First-principles data

crystal, symmetry, theory, result
Ca₂BN, "Pnma, no. 62", r²SCAN, formation energy from the elements -0.81 eV/atom
CdBeSi₂As₄, "I4̄, no. 82", r²SCAN, theoretical density 4.64 g/cm3; energy above the lowest-energy combination of other phases 44 meV per atom; cohesive energy 3.42 eV/atom